Calculated properties

compound	space group	system	method	electron affinity [eV]	measured
α-quartz SiO$_2$	-	(0001)-oriented surface, d$_{slab}$ = 5.5 Å	DFT (LDA)	5.08	SiO2 (amorphous): electron affinity 0.9 eV (300 K, approximate)
GaAlN$_2$	P3m1, #156	(11$\bar{2}$0)-oriented surface, d$_{slab}$ = 4.7 Å	DFT (PBE)	3.79	-